Calculated properties

formula; symmetry; case; functional; remark; result
cubic CoSi2; Fm-3m; randomly distributed substitutional B on Si sites, 12.1 defects per 100 lattice sites, i.e. 18% of the Si sublattice, static lattice, directionally averaged; LDA + Kubo-Greenwood on PBEsol geometries; "not checked against measurements; many defects may have changed form on relaxing"; "residual resistivity 214 μΩ cm; residual resistivity per defect concentration 18 μΩ cm per % of sites"
amorphous HfAl; -; melt-quenched, atoms at rest; LDA + Kubo-Greenwood on PBEsol geometries; "the same calculation in r2SCAN missed its lab check on glasses; a learned potential made the glass"; residual resistivity 184 μΩ cm
hexagonal TaN; P-6m2; randomly distributed substitutional Cl on N sites, 11.8 defects per 100 lattice sites, i.e. 24% of the N sublattice, static lattice, directionally averaged; LDA + Kubo-Greenwood on PBEsol geometries; "not checked against measurements; over 15% unsure, as the sampled cells differ; unreliable and perhaps mostly an artifact, as the method gives even the perfect crystal a sizable resistivity; the host has few or slow carriers, so it may be off severalfold; the lattice partly rebuilt itself on relaxing; a cell changed shape, which a film might not allow; not fully relaxed"; "residual resistivity 214 μΩ cm; residual resistivity per defect concentration 18 μΩ cm per % of sites"
RuSi; Pm-3m; randomly placed Ru vacancies, 2.8 per 100 lattice sites, or 6% of the Ru sites, atoms at rest, averaged over directions; r2SCAN + Kubo-Greenwood on PBEsol geometries; "not checked against measurements; over 15% unsure, as the sampled cells differ; the extrapolation to zero broadening is over 20% unsure"; "residual resistivity 16.0 μΩ cm; residual resistivity per defect concentration 5.7 μΩ cm per % of sites"
TiN; Fm-3m; randomly placed Cl atoms on N sites, 5.8 per 100 lattice sites, or 12% of the N sites, atoms at rest, averaged over directions; LDA + Kubo-Greenwood on PBEsol geometries; not checked against measurements; "residual resistivity 55.1 μΩ cm; residual resistivity per defect concentration 9.6 μΩ cm per % of sites"
cubic Al3Li; Pm-3m; randomly distributed substitutional Li on Al sites, 5.8 defects per 100 lattice sites, i.e. 8% of the Al sublattice, static lattice, directionally averaged; PBEsol + Kubo-Greenwood; not checked against measurements; "residual resistivity 16.1 μΩ cm; residual resistivity per defect concentration 2.8 μΩ cm per % of sites"
cubic Cu; Fm-3m; boron atoms inserted at random interstitial positions, mean over directions with stationary atoms, 2.9 defects for every 100 sites of the host lattice; LDA + Kubo-Greenwood on PBEsol geometries; not checked against measurements; "residual resistivity 12.2 μΩ cm; residual resistivity per defect concentration 4.2 μΩ cm per % of sites"
tetragonal Al3Zr; I4/mmm; randomly distributed Zr vacancies, Strukturbericht D023, 5.8 defects/100 lattice sites = 23% of Zr sites, directional average without thermal displacements; PBEsol + Kubo-Greenwood; not checked against measurements; "residual resistivity 145 μΩ cm; residual resistivity per defect concentration 25 μΩ cm per % of sites"
trigonal Ta2N; P-3m1; randomly distributed N vacancies, 3.0 defects per 100 lattice sites, i.e. 9% of the N sublattice, static lattice, directionally averaged; LDA + Kubo-Greenwood on PBEsol geometries; "not checked against measurements; over 15% unsure, as the sampled cells differ"; "residual resistivity 49.8 μΩ cm; residual resistivity per defect concentration 16 μΩ cm per % of sites"
Ni2Si; Pnma; randomly placed Si atoms on Ni sites, 6.2 per 100 lattice sites, or 9% of the Ni sites, atoms at rest, averaged over directions; r2SCAN + Kubo-Greenwood on PBEsol geometries; not checked against measurements; "residual resistivity 72.6 μΩ cm; residual resistivity per defect concentration 12 μΩ cm per % of sites"
amorphous solid Ir80P20; -; melt-quenched, frozen ions; r2SCAN + Kubo-Greenwood on PBEsol geometries; "this method missed its lab check on glasses; a learned potential made the glass"; residual resistivity 140 μΩ cm
amorphous solid W45N30O25; -; melt-quenched, frozen ions; PBEsol + Kubo-Greenwood; "the same calculation in r2SCAN missed its lab check on glasses; the true value may be far higher, owing to localization; not fully relaxed; a learned potential made the glass"; residual resistivity 359 μΩ cm
tetragonal MoSi2; I4/mmm; oxygen atoms inserted at random interstitial positions, mean over directions with stationary atoms, 5.8 defects for every 100 sites of the host lattice; LDA + Kubo-Greenwood on PBEsol geometries; "not checked against measurements; the extrapolation to zero broadening is over 20% unsure; the cells have too few levels near the Fermi level for a sure extrapolation; the true value may be far higher, owing to localization; the host has few or slow carriers, so it may be off severalfold"; "residual resistivity 425 μΩ cm; residual resistivity per defect concentration 73 μΩ cm per % of sites"
W; Im-3m; randomly placed interstitial B atoms, 6.0 per 100 lattice sites, atoms at rest, averaged over directions; r2SCAN + Kubo-Greenwood on PBEsol geometries; "not checked against measurements; spin-orbit coupling, which is left out, would probably raise it"; "residual resistivity 39.0 μΩ cm; residual resistivity per defect concentration 6.5 μΩ cm per % of sites"
monoclinic CuAl; C2/m; randomly distributed substitutional Cu on Al sites, 12.0 defects per 100 lattice sites, i.e. 24% of the Al sublattice, static lattice, directionally averaged; LDA + Kubo-Greenwood on PBEsol geometries; "not checked against measurements; a cell changed shape, which a film might not allow"; "residual resistivity 21.3 μΩ cm; residual resistivity per defect concentration 1.8 μΩ cm per % of sites"
rhombohedral Al5Mo; R-3c; disorder due to antisite defects, long-range order parameter S = -0.01, with 1 fully ordered and 0 fully disordered, static lattice, directionally averaged; PBEsol + Kubo-Greenwood; "not checked against measurements; a cell changed shape, which a film might not allow"; residual resistivity 121 μΩ cm
cubic CoAl; Pm-3m; randomly distributed substitutional Al on Co sites, 2.8 defects per 100 lattice sites, i.e. 6% of the Co sublattice, static lattice, directionally averaged; r2SCAN + Kubo-Greenwood on PBEsol geometries; "not checked against measurements; the extrapolation to zero broadening is over 20% unsure"; "residual resistivity 41.9 μΩ cm; residual resistivity per defect concentration 15 μΩ cm per % of sites"
orthorhombic NiSi; Pnma; randomly distributed substitutional P on Si sites, 6.2 defects per 100 lattice sites, i.e. 12% of the Si sublattice, static lattice, directionally averaged; r2SCAN + Kubo-Greenwood on PBEsol geometries; not checked against measurements; "residual resistivity 13.3 μΩ cm; residual resistivity per defect concentration 2.1 μΩ cm per % of sites"
amorphous solid Mo72N18O10; -; melt-quenched, frozen ions; PBEsol + Kubo-Greenwood; "the same calculation in r2SCAN missed its lab check on glasses; a learned potential made the glass"; residual resistivity 148 μΩ cm
cubic Ni3Si; Pm-3m; randomly distributed substitutional Si on Ni sites, 5.8 defects per 100 lattice sites, i.e. 8% of the Ni sublattice, static lattice, directionally averaged; r2SCAN + Kubo-Greenwood on PBEsol geometries; "not checked against measurements; unreliable and perhaps mostly an artifact, as the method gives even the perfect crystal a sizable resistivity; the host has few or slow carriers, so it may be off severalfold"; "residual resistivity 89.4 μΩ cm; residual resistivity per defect concentration 15 μΩ cm per % of sites"
cubic TaC; Fm-3m; randomly distributed substitutional Cl on C sites, 2.9 defects per 100 lattice sites, i.e. 6% of the C sublattice, static lattice, directionally averaged; r2SCAN + Kubo-Greenwood on PBEsol geometries; not checked against measurements; "residual resistivity 43.6 μΩ cm; residual resistivity per defect concentration 15 μΩ cm per % of sites"
RuAl; Pm-3m; randomly placed Al atoms on Ru sites, 2.8 per 100 lattice sites, or 6% of the Ru sites, atoms at rest, averaged over directions; r2SCAN + Kubo-Greenwood on PBEsol geometries; not checked against measurements; "residual resistivity 24.7 μΩ cm; residual resistivity per defect concentration 8.7 μΩ cm per % of sites"
Ti; P63/mmc; randomly placed interstitial C atoms, 6.2 per 100 lattice sites, atoms at rest, averaged over directions; r2SCAN + Kubo-Greenwood on PBEsol geometries; not checked against measurements; "residual resistivity 88.2 μΩ cm; residual resistivity per defect concentration 14 μΩ cm per % of sites"
orthorhombic TiSi2; Cmcm; randomly distributed substitutional Si on Ti sites, 6.1 defects per 100 lattice sites, i.e. 18% of the Ti sublattice, static lattice, directionally averaged; LDA + Kubo-Greenwood on PBEsol geometries; "not checked against measurements; many defects may have changed form on relaxing"; "residual resistivity 143 μΩ cm; residual resistivity per defect concentration 24 μΩ cm per % of sites"
tetragonal WSi2; I4/mmm; disorder due to antisite defects, long-range order parameter S = 0.50, with 1 fully ordered and 0 fully disordered, static lattice, directionally averaged; LDA + Kubo-Greenwood on PBEsol geometries; "not checked against measurements; the host has few or slow carriers, so it may be off severalfold; spin-orbit coupling, which is left out, would probably raise it; the lattice partly rebuilt itself on relaxing; a cell changed shape, which a film might not allow"; residual resistivity 239 μΩ cm
amorphous Ru80O20; -; melt-quenched, atoms at rest; LDA + Kubo-Greenwood on PBEsol geometries; "the same calculation in r2SCAN missed its lab check on glasses; a learned potential made the glass"; residual resistivity 121 μΩ cm
cubic NiSi2; Fm-3m; oxygen atoms inserted at random interstitial positions, mean over directions with stationary atoms, 12.1 defects for every 100 sites of the host lattice; r2SCAN + Kubo-Greenwood on PBEsol geometries; "not checked against measurements; many defects may have changed form on relaxing; not fully relaxed"; "residual resistivity 250 μΩ cm; residual resistivity per defect concentration 21 μΩ cm per % of sites"
hexagonal Ti3Al; P6_3/mmc; disorder due to antisite defects, long-range order parameter S = 0.00, with 1 fully ordered and 0 fully disordered, static lattice, directionally averaged; PBEsol + Kubo-Greenwood; not checked against measurements; residual resistivity 178 μΩ cm
tetragonal Al3Ta; I4/mmm; disorder due to antisite defects, D022 phase, LRO parameter η = 0.00, with 1 fully ordered and 0 fully disordered, no thermal vibrations, isotropic average; PBEsol + Kubo-Greenwood; "not checked against measurements; a cell changed shape, which a film might not allow"; residual resistivity 123 μΩ cm
RhAl; Pm-3m; antisite disorder, long-range order parameter 0.75, where 1 is ordered and 0 random, atoms at rest, averaged over directions; PBEsol + Kubo-Greenwood; not checked against measurements; residual resistivity 180 μΩ cm
NbSi2; P6222; antisite disorder, long-range order parameter 0.90, where 1 is ordered and 0 random, atoms at rest, averaged over directions; r2SCAN + Kubo-Greenwood on PBEsol geometries; not checked against measurements; residual resistivity 153 μΩ cm
orthorhombic RhSi; Pnma; randomly distributed Rh vacancies, 3.0 defects per 100 lattice sites, i.e. 6% of the Rh sublattice, static lattice, directionally averaged; LDA + Kubo-Greenwood on PBEsol geometries; "not checked against measurements; the host has few or slow carriers, so it may be off severalfold"; "residual resistivity 233 μΩ cm; residual resistivity per defect concentration 78 μΩ cm per % of sites"